DFT results

Task: estimate the r²SCAN+rVV10 result for one Sn atom on substrate-free monolayer 1H-WS2 with one vacant W site (at its energetically most favourable site) (remark: the spin state depends on the k-mesh).
Answer: Hirshfeld moment on Sn 0.08 μB and spin moment of the whole cell (N↑ − N↓) 2 μB

Q: What does r²SCAN+rVV10 give for one Sn atom on free-standing monolayer 1T-HfS2 with two S vacancies, one in each face and as close as they can be (at the transition state for passing through) (remark: the spin state depends on the k-mesh)?
A: The Hirshfeld moment on Sn is 0.00 μB and the spin moment of the whole cell (N↑ − N↓) is 2 μB.